First-principles data

At the PBE level, TiTaSi2 (space group Pmmm) (remark: without LO-TO splitting) shows a highest optical phonon frequency at Γ of 391 1/cm.
At the PBEsol level, Ba2ZrPbO6 (space group Fm-3m) (-1.5% biaxial strain in the (111) plane) (remark: doubtful) shows a hole effective mass mh* harmonically averaged over directions of 1.233 m_0.
At the PBEsol level, TiMoN (space group F222) (remark: doubtful: the average over energy may be far from the value at the Fermi level itself, and can even change the other way) shows a density of states N(E) averaged over approximately EF ± 0.4 eV of 0.599 states/eV per atom.
According to MACE-MPA-0 (machine-learned potential), KScTi2O6 (space group Amm2) has an enthalpy of formation of -3.03 eV atom⁻¹.
At the optB88-vdW level, PdAs2 (space group C2/c) shows a calculated bandgap energy of 0.32 eV.
At the r2SCAN level, rock salt LiBr (at 1.5 GPa) (remark: doubtful) shows a hole effective mass mh* harmonically averaged over directions of 0.884 m_0.
According to PBE, Cd3Mg3SSe5 (space group P3m1) has an elastic stiffness c33 of 73.63 GPa, an elastic stiffness c44 of 13.80 GPa, a Poisson's ratio (Hill) of 0.348, a longitudinal wave velocity of the polycrystalline aggregate of 3.995 km/s, a speed of sound (shear waves, polycrystal) of 1.928 km/s and a Debye characteristic temperature from elastic data of 213.2 K.
According to GW (G₀W₀@LDA), LiI (space group Fm-3m) (at 2 GPa) has a calculated bandgap energy of 6.05 eV. In the lab, LiI (Fm-3m) at ambient pressure shows a band gap of 5.9 eV.